Simulation summary

Fe2N4O13(010) (Fdd2) / r2SCAN+U+rVV10 / ionization potential: 8.08 eV
Mo2Na2Nb4O17(0001) (P321) / DFT (r2SCAN) / ionization potential: 8.57 eV